Mo3Mn (space group P4/mmm), (210) surface by r2SCAN -> surface energy 2.9 J/m2
GaVSi2 (space group P42/mnm) by r2SCAN -> volume 16 Å³/atom
TiMnCaN3 (space group Cc) by r2SCAN -> formation energy -1.2 eV/atom
WVScO7 (space group P213) by r2SCAN+rVV10 -> formation energy -2.8 eV/atom
Ga3La5Ba (space group Pnma) by r2SCAN -> density 5.88 g/cm³, energy above competing phases 32 meV/atom, cohesive energy 3.82 eV/atom, states at Fermi level 0.35 per eV per atom
antiperovskite PtMn3N (space group Pm-3m), (111) face by r2SCAN -> surface energy 1.8 J/m2
La2NbO4 (space group I-4m2) by r2SCAN -> magnetic moment 0.0 μB/atom
MnCa3Ge4As2 (space group P-3m1) by r2SCAN -> density 4.30 g/cm³, energy above competing phases 78 meV/atom, cohesive energy 3.75 eV/atom, states at Fermi level 0.28 per eV per atom
BiNi2 (space group Cmcm) by r2SCAN+rVV10 (remark: the magnetic order is undecided) -> largest atomic moment 0.39 μB, magnetisation 0.13 T, size of the spin polarisation at Fermi level 22 %, lead of parallel spins over the best other order 3 meV per magnetic atom
V2Rh3O10 (space group P42/mnm), double counting: fixed, bands: r2scan, kelvin: 600 by r2SCAN+DMFT at 600 K with a fixed double counting -> magnetic ions' share of the states at the poorer edge of the gap by DMFT, taken as 0 if there is no gap or a wide band sets it 0.00 %
monoclinic perovskite MnBiO3 (space group C2/c) by r2SCAN+U -> volume 12 Å³/atom
InFeCuO4 (space group P2/m), element: Fe by PBEsol+U+V -> mean U by linear response 6.06 eV, mean V to the ligands by linear response 1.12 eV, d share of the valence-band top by PBEsol+U+V 16 %
RuMn3TiP4 (space group C2/m) by r2SCAN+rVV10 -> formation energy -0.7 eV/atom
BaGa2MoS6 (space group P21) by r2SCAN -> volume 25 Å³/atom
GeReO4 (space group Cmmm) by HSE06 -> calculated least direct gap 1.91 eV
TiHfCrO7 (space group P-3) by r2SCAN+rVV10 -> volume 13 Å³/atom
Cs2FeO4 (space group Pnma) by r2SCAN+U -> formation energy -1.4 eV/atom
Al4Au3Sr (space group P4/mmm) by r2SCAN -> density 8.12 g/cm³, energy above competing phases -1 meV/atom, cohesive energy 3.91 eV/atom, states at Fermi level 0.37 per eV per atom
BiHgCs (space group Cmcm) by r2SCAN -> volume 48 Å³/atom
Li2NiP4O12 (space group P-1) by HSE06 (remark: the magnetic order is undecided) -> largest atomic moment 1.76 μB, magnetisation 0.09 T, lead of parallel spins over the best other order 0.0 meV per magnetic atom
Sc2CuTe2F4 (space group I41/amd) by r2SCAN+rVV10 -> volume 19 Å³/atom
Y2SrSe4 (space group C2/m) by r2SCAN -> density 4.47 g/cm³, cohesive energy 5.14 eV/atom [measured: Y2SrSe4 (CaFe2O4 type, Pnma): density 5 g/cm³ (X-ray density)]
Bi4SnIn2Cd (space group I-42m) by r2SCAN+rVV10 -> bulk modulus 38 GPa
Ir3CoFe2 (space group Cmmm) by r2SCAN -> largest atomic moment 3.22 μB, magnetisation 0.00 T, size of the spin polarisation at Fermi level 0.00 %, lead of parallel spins over the best other order -175 meV per magnetic atom